Simulation summary

crystal	system	theory	remark	lowest principal static permittivity	middle principal static permittivity	highest principal static permittivity
rutile-based superlattice of TiO2 and GeO2 layered parallel to the (001) plane	1 and 3 cation planes in turn, stress-free, space group Cmmm, the ideal rutile cell's axes a ≤ b, single domain at 0 K and fixed strain	DFT-PBEsol	the same calculation in r2SCAN+rVV10 missed its lab check; undoped rutile TiO2 comes out much too soft	19.4	24.2	33.9
rutile-structured TiO2 with Sc-for-Ti and Cl-for-O substitutions (1 and 1, respectively, per 8-f.u. supercell)	lowest-energy configuration found, relaxed at zero stress, space group Cm, ideal rutile axes a ≤ b, single domain, clamped, 0 K	r2SCAN+rVV10 with PBEsol's Born charges and ε∞	this method missed its lab check; the cell is polar, so this may be a frozen ferroelectric's response; undoped rutile TiO2 comes out much too soft	28.8	56.4	179